[r²SCANh] AuGaS2 (Ibam): calculated Eg^dir = 1.73 eV, calculated band gap including spin-orbit coupling = 1.60 eV, theoretical density = 6.06 g/cm3, energy relative to competing phases = -11 meV atom⁻¹
[hybrid DFT (HSE06)] Ca3La7Ce3N13 (R3): calculated Eg^dir = 1.78 eV